| crystal | system | functional | remark | electron injection barrier shift (positive = EWF increase) [eV] |
|---|---|---|---|---|
| La on Ti's site in a stack of monoclinic HfO2(010) between TiN(001) electrodes with 7.5 more O per nm² | in the electrode's outer plane at interface 1, at a site bonded to 5 N + 1 O, 9.4×10¹³ per cm² | LAK | one site in one model; only its sign was checked against measurements | -0.02 |
| H interstitial in a TiN(001)/amorphous Ta2O5/TiN(001) stack containing 5.2 additional O per nm² | embedded 3.3 Å in the electrode at interface 1, 8.6×10¹³ cm⁻² | HSE06 | one site in one model; only its sign was checked against measurements | 0.01 |